{"compound": "SnGe₄Se₄Te", "space_group": "R3m", "method": "N12", "calculated direct band gap [eV]": 0.439}
{"compound": "BaCdBO₃F", "space_group": "P6̄", "system": "at the lattice parameters of BaZnBO₃F", "method": "r²SCAN", "average nearest-neighbor distance [Å]": 1.779, "average of the 5 shortest interatomic distances from the Cd site [Å]": 2.169}